Calculated properties

Y2TiRh3 in P4/mmm, on the lattice of Sc2TiRh3; PBEsol; electron-phonon resistivity at 300 K: 28 μΩ·cm
PbSrBa2S4 in P2/m, No. 10; v2-sregTM; calculated bandgap energy: 2.3 eV